DFT results

HSE06@PBE run on rhombohedral K₄BeSb₂ in No. 166 finished: calculated band-gap energy = 1.68 eV
DFT (r2SCAN) run on tetragonal Y₃GaN₄ in No. 115 finished: calculated band-gap energy = 1.53 eV
HSE06@PBE run on rhombohedral Ca₂AsBr in No. 166, on the lattice of Ca2AsI finished: calculated band-gap energy = 2.14 eV
DFT-PBE run on trigonal bismuth oxysulphide in No. 164 finished: calculated band-gap energy = 1.60 eV